Computed values

Within SevenNet-l3i5 (machine-learned potential), ordered GeS0.75Se1.25 (C2) (biaxial ε_∥ = -2%, (001) plane) is found to have a ΔE vs. the undeformed cell of 2.945 meV atom⁻¹ and a mean in-plane stress (negative in compression) of -0.868 GPa.

Within PET-MAD-S 1.6 (machine-learned potential), cubic Ba2CaO6W ((001) biaxial strain, ε_∥ = +1.6%, ε_⊥ = 0) is found to have a ΔE vs. the undeformed cell of 6.588 meV atom⁻¹ and a mean in-plane stress (negative in compression) of 4.319 GPa.